Calculated properties

[r2SCAN+rVV10] perovskite SrHfO3 with 1 Mg for Hf and 1 W for Hf in 8 formula units, lowest arrangement found, stress-free, space group P-1 (remark: not checked against measurements): Hf effective coordination number = 6, maximum hafnium offset with respect to its site in the ideal structure = 0.00 angstrom, mean tungsten–ligand distance = 1.925 angstrom, shortest W–X bond (X = any bonded atom) = 1.885 angstrom, W effective coordination number = 5.9, maximum tungsten offset with respect to its site in the ideal structure = 0.00 angstrom